Simulation summary

The etch step (*Si)2(*SiCl)SiCl + HCl(g) → (*Si)(*SiCl)SiCl2 + *SiH (HCl breaking the Si-Si back bond; doped with As; As in place of a subsurface Si, two bonds from the site) on Si(100)-(2×1):Cl with one Cl per dimer atom (1.18 nm² surface cell) was studied in transition-state theory on HSE06-D3(BJ)//r2SCAN+rVV10 (remark: r2SCAN+rVV10 missed its lab check on barriers; a lower path may exist; a state is metallic, and so sensitive to the k-mesh; for very heavy doping, and the dopant's effect is uncertain by about 0.1 eV; its electronic state is in doubt; other bonds change too), where its log10 of the rate of crossing the barrier in s⁻¹ (from the gas at 1 Torr, per free site, 25 °C) equals -23.5, its log10 of the rate of crossing the barrier in s⁻¹ (from the gas at 1 Torr, per free site, 250 °C) equals -12.2, its log10 of the rate of crossing the barrier in s⁻¹ (from the gas at 1 Torr, per free site, 600 °C) equals -6.1, its log10 of the rate constant of crossing the barrier in s⁻¹ (from the adsorbed state, 25 °C) equals -17.8 and its log10 of the rate constant of crossing the barrier in s⁻¹ (from the adsorbed state, 250 °C) equals -5.7.

The reaction Ge-H* + TiCl4 → Ge-TiCl3* + HCl (ligand exchange on a hydrogen-ended surface) on Ge(111) surface with every top-layer Ge atom singly H-terminated (1.25 nm² surface cell) was studied in transition-state theory on HSE06-D3(BJ)//r2SCAN+rVV10 (remark: not checked against measurements), where its log10 of the rate of crossing the barrier in s⁻¹ (from the gas at 1 Torr, per free site, 100 °C) equals -13.0, its log10 of the rate of crossing the barrier in s⁻¹ (from the gas at 1 Torr, per free site, 200 °C) equals -9.9, its log10 of the rate of crossing the barrier in s⁻¹ (from the gas at 1 Torr, per free site, 300 °C) equals -7.8, its log10 of the rate of crossing the barrier in s⁻¹ (from the gas at 1 Torr, per free site, 400 °C) equals -6.3, its log10 of the rate constant of crossing the barrier in s⁻¹ (from the adsorbed state, 100 °C) equals -8.0 and its log10 of the rate constant of crossing the barrier in s⁻¹ (from the adsorbed state, 200 °C) equals -3.6.

The reaction O-Fe(C5H5)* + NH3 → O-Fe(NH2)* + CpH (co-reactant's ligand exchange; following O-H* + FeCp2 → O-Fe(C5H5)* + CpH; the grafted Fe is bonded to one O and one OH of the surface) on α-cristobalite SiO2(101) with 4.9 single silanols per nm² (1.63 nm² cell) was studied in transition-state theory on rev-vdW-DF2//r2SCAN+rVV10 (remark: r2SCAN+rVV10 missed its lab check on barriers; a lower path may exist; the products lie above the transition state), where its log10 of the rate of crossing the barrier in s⁻¹ (from the gas at 1 Torr, per free site, 200 °C) equals -3.5, its log10 of the rate of crossing the barrier in s⁻¹ (from the gas at 1 Torr, per free site, 300 °C) equals -2.5, its log10 of the rate of crossing the barrier in s⁻¹ (from the gas at 1 Torr, per free site, 400 °C) equals -1.8, its log10 of the rate constant of crossing the barrier in s⁻¹ (from the adsorbed state, 100 °C) equals -5.1, its log10 of the rate constant of crossing the barrier in s⁻¹ (from the adsorbed state, 200 °C) equals -1.4 and its log10 of the rate constant of crossing the barrier in s⁻¹ (from the adsorbed state, 300 °C) equals 1.0.